First-principles data

| Formula | Symmetry | Case | Theory | Remark | Result |
|---|---|---|---|---|---|
| aluminium | #225 | substitutional Re on the Al site at the 1/2⟨110⟩ 60° dislocation, dislocation with b = 1/2⟨110⟩ lying along ⟨110⟩ in the (111) slip plane, defect–image distance 8.5 Å along the line | PBEsol | - | distance between Re and its closest neighboring atom at the core 2.63 Å; Löwdin charge on Re at the dislocation core 0.05 e; distance from the dislocation core center to the most stable site 2.8 Å; excess Voronoi volume of its most stable site in the clean dislocation core -2.3 % |
| SiBr adsorbed on Si-terminated ZrSi2(021) (axes c < a < b) | - | - | RPBE//rev-vdW-DF2 | the same calculation in rev-vdW-DF2 missed its lab check | formation energy relative to SiH$_4$(g), HBr(g) and H$_2$(g) -1.36 eV |
| In-Ga-Zn oxide (amorphous, 2:1:2 metal atomic ratio) | - | Zn atom (bonded to 4 O at 1.92 to 2.03 Å), quenched sample no. 6, free of defects | HSE06 on r²SCAN geometries | such values missed their lab check; a learned potential made the glass | zinc-67 quadrupolar coupling C_Q -18.5 MHz |
| wolfram | #223 | Ca diffusing by the vacancy mechanism, on the W sublattice, in a pair with one W vacancy | r2SCAN | not checked against measurements | E$_m$ along [010] 4.23 eV; E$_m$ (3D), upper bound 4.85 eV; highest transition-state energy among the impurity hops, referenced to the ground-state impurity–vacancy complex 3.77 eV; vacancy–solute binding energy, positive for attraction 2.07 eV |
| the gas-phase reaction Ru(C2H5)Cp(CO)2 + Si(OH)(OSiH3)3 → Ru(OSi(OSiH3)3)Cp(CO)2 + C2H6 | - | second reactant: a molecular model of a lone silanol; surface modeled: silica | r²SCAN-D4//ωB97X-D3(BJ) | not checked against measurements | H(products) − H(reactants) at 298 K -20.0 kJ mol⁻¹ |
| the product complex of the gas-phase protolysis Hf(N(CH3)2)3Cp + HCl → Hf(N(CH3)2)2CpCl + HN(CH3)2 | - | singlet | PW6B95-D3(BJ)//ωB97X-D3(BJ) | not checked against measurements | ΔH(298 K) relative to separated reactants -156.7 kJ mol⁻¹ |
| gaseous GeCl3(OCH2CF3) | - | name: trichloro(2,2,2-trifluoroethoxy)germane | binary-encounter-Bethe (BEB) theory on G0W0 levels//ωB97X-D3(BJ) | not checked against measurements | electron-impact total ionization cross section (TICS) at 100 eV 20.5 Å²; electron-impact total ionization cross section (TICS) at 200 eV 17.0 Å²; electron-impact total ionization cross section (TICS) at 500 eV 10.4 Å²; electron-impact total ionization cross section (TICS) at 1000 eV 6.40 Å² |
| Ga vacancy holding 2 added H near the Al$_2$SiO$_5$-on-GaN(0001) interface | - | 3.5 Å from the Al$_2$SiO$_5$/Ga-face GaN(0001) interface (interface 1), on the GaN side | TASK | one site in one model; shallow levels aren't counted; includes a wider rearrangement of the stack | stable charge state at the VBM of GaN 4 e; most stable defect charge when the Fermi energy is at the bottom of the GaN conduction band -1 e |
| Be+Zr co-substituted AlN in the zinc blende structure (cation site fractions: Be 8.33%, Zr 8.33%) | - | zero external stress, random alloy modelled by one Al$_{40}$Be$_4$Zr$_4$N$_{48}$ SQS | HSE06 on r²SCAN+rVV10 geometries | not checked against measurements | energy difference from the wurtzite phase, E − E$_{wurtzite}$ 50.2 meV per formula unit |
| Al1 As8 Ga7 | #216 | Cl interstitial defect, atomically ordered alloy | r²SCAN with HSE06 band edges | a lower state may be missing; spin-orbit coupling matters here, and is left out | transition level ε(+1/-1) measured from the VBM 0.91 eV; transition level ε(+1/-1) measured down from the CBM 0.58 eV |
| boron replacing a dangling-bond silicon atom back-bonded to three silicon atoms close to the Si(001)–HfSiO$_4$ interface | - | 0.6 Å into the silicon from its lower (001) interface with HfSiO$_4$ (interface 2) | r2SCAN | one site in one model; shallow levels aren't counted | equilibrium charge state at E$_F$ = E$_{VBM}$ of Si 0.00 e; stable charge state with the Fermi level at the conduction band minimum of Si -1 e |
| a-In-Ga-O (cation ratio In:Ga = 3:1) | - | O atom (of a hydroxyl; neighbours In at 2.18 Å (which has 6 O), In at 2.20 Å (6 O), In at 2.24 Å (6 O); H at 1.022 Å; 1.02 Å from the defect) at interstitial H (charge +1; as a hydroxyl; nearest metals In at 2.4 Å, In at 2.4 Å, In at 2.8 Å, In at 2.9 Å and In at 2.9 Å) | r²SCAN ΔSCF | a learned potential made the glass; without the cell's charged background, about 0.2 eV higher per unit of positive charge | core-electron binding energy shift ΔCEBE of O 1s from the O mean in the defect-free film 1.17 eV |